DFT results

According to DFT-HSE06, NaRbS (P4/nmm) has an energy of formation of -1.14 eV per atom.
According to SCAN+rVV10, Mg3O4Zn (Cmmm) (+1% biaxial strain in the (001) plane) has a volume of 9.4 Å³ per atom.